MoP in P-6m2, Cl trapped at a vacancy of P, Cl next to 6 Mo and 2 P by RPBE on rescaled r²SCAN geometries (remark: not checked against measurements) -> ZPE-uncorrected E_bind(Cl_i–vacancy) with attraction taken as positive 5.94 eV, vacancy trap binding energy for the chlorine interstitial (attraction positive, r2SCAN ZPVE included) 5.97 eV